Simulation summary

- Ba3Sr3Mn2N6 in P-6, +1.5% biaxial strain in the (0001) plane: revPBE density of states N(E) averaged over approximately EF ± 0.4 eV 0.427 states/eV per atom, spin polarization P close to the Fermi level 62.78 %, maximum spin magnetic moment on a single atom 1.184 Bohr magnetons
- WS3 in P6/mmm, no. 191: revPBE density of states N(E) averaged over approximately EF ± 0.4 eV 0.513 states/eV per atom
- cubic PbVO3 in Pm-3m, no spin: revPBE density of states N(E) averaged over approximately EF ± 0.4 eV 0.389 states/eV per atom
- CaMn4O8 in R-3m, no. 166: GGA-PBEsol density of states N(E) averaged over approximately EF ± 0.4 eV 0.392 states/eV per atom, spin polarization P close to the Fermi level -98.57 %, maximum spin magnetic moment on a single atom 2.121 Bohr magnetons